DFT results

| Compound | Space group | Theory | Largest atomic spin magnetic moment [μ_B] |
|---|---|---|---|
| cesium chromium fluoride CsCrF<sub>4</sub> | P-62m | HSE03 | 2.365 |